crystal & case & theory & remark & result \\
\hline
Si–N bond cleavage in the silicon nitride cluster model Si(NH$_{2}$)(OH)$_{2}$-NH$_{2}$ by two HF molecules in aqueous solution & with 3 extra water molecules treated explicitly, 1 mol L⁻¹ preassembled etchant, via an associative pathway & r²SCAN-D4/SMD//B3LYP-D4 & this method missed its lab check & Gibbs energy of the third intermediate relative to the separated reactants (adduct, 25 °C) -118.8 kJ/mol; Gibbs energy of the fourth transition state relative to the separated reactants (Si-N breaks, 25 °C) -77.1 kJ/mol; Gibbs energy of the product complex relative to the separated reactants (25 °C) -131.4 kJ/mol \\
amorphous 1:1:2 indium-gallium-zinc oxide & O atom (bonded to 1 In, 1 Ga and 2 Zn; 3.74 Å from the defect) at an O vacancy (charge +2; the missing O was bonded to 1 Ga and 3 Zn; nearest metals Zn at 1.7 Å, Zn at 2.4 Å, Ga at 2.4 Å, Zn at 3.0 Å and Ga at 3.3 Å) & HSE06 on r²SCAN geometries & such values missed their lab check; a learned potential made the glass; includes a lasting rearrangement of the glass & quadrupole coupling C_Q of ¹⁷O -3.12 MHz \\